Computed values

compound & symmetry & functional & result \\
\hline
La$_2$MnZnAs$_2$S$_2$ & P-4m2, No. 115 & PBEsol+SOC & largest spin moment on one atom 3.679 μB; largest orbital moment on one atom, in size 0.029 μB \\
TlPrS$_2$ & R-3m, No. 166 & MACE-MPA-0 (machine-learned potential) & elastic constant C44 19.60 GPa; Poisson's ratio (Hill average) 0.260; longitudinal speed of sound in a polycrystal 3.364 km/s; transverse speed of sound in a polycrystal 1.917 km/s; elastic Debye temperature 206.3 K \\